We ran rSCAN on potassium iodide (Pm-3m, cubic) ((110) biaxial strain, ε = +2.4%) and found that its electron effective mass m* is 0.30 m₀. When unstrained KI (rock salt, Fm-3m) is measured, the electron mass is 0.54 m_e (polaron mass).